DFT results

When Ta3Ru3Pd2 (Pmmm) (-2.25% biaxial strain in the (100) plane, other dimensions held) is calculated with PBEsol, the mean density of states in a window of roughly ±0.2 eV centred on E$_F$ is 0.692 states/eV per atom, the E$_{strain}$ is 29.83 meV per atom and the avg. in-plane stress (+ = tension) is -14.68 GPa.